Simulation summary

Calculations on a Cl atom (bonded to Mo; Cl-Mo 2.42 Å) of intact adsorbed MoO2Cl2 on clean InP(110) surface (areal coverage of 0.68 per square nanometer) with r2SCAN on r2SCAN+rVV10 geometries yield an initial-state Bader charge of Cl (no core hole) of -0.59 e.
Calculations on an AB-type thermal ALD process for Mo5Si3 on Si-terminated Mo5Si3(110) (A = Mo(N(CH3)2)4, B = SiH4) (doses: 10 Pa for 2 s then 100 Pa for 10 s, with 5 s purges) with a mean-field microkinetic model on RPBE//rev-vdW-DF2 (worse than guessing on published processes) (remark: this model missed its lab check; growth from the precursor alone may be false; the model has no sink for the precursor's carbon, so any that stays limits growth; saturation is unsure, as dense layers rebuild the surface; no growth of Mo5Si3; that may be false, as this functional puts deposition too far uphill) yield a net Mo GPC at 400 °C of 0.00 atoms/nm² and a net Si GPC at 400 °C of 0.00 atoms/nm².
Calculations on nitrogen in an interstitial position (N_i) in zinc-blende SiC (+1 charge state with 2 unpaired e⁻) with r²SCAN yield an on-site spring constant k_min of nitrogen in the most compliant direction of 8.3 eV/Å², an intermediate principal on-site spring constant k_mid of nitrogen of 30.2 eV/Å² and an on-site spring constant k_max of nitrogen in the direction of greatest stiffness of 52.9 eV/Å².
Calculations on one impact of a neutral 25 eV Ar atom on α-Al2O3(0001) covered by 15.3 bridging OH groups per nm² (perpendicular incidence, aimed 0.1 Å off the highest Al atom, path 1.63 Å from H (0.8 Å above the top) and 1.67 Å from H (0.8 Å above the top), substrate at 0 K, at maximum force on the projectile) with r2SCAN molecular dynamics (remark: one trajectory, not a mean) yield a force on the incident particle of 30.2 eV/Å, a rNN(projectile–Al) of 1.64 Å and a projectile position along the inward surface normal, with the highest host atom as zero of -0.60 Å.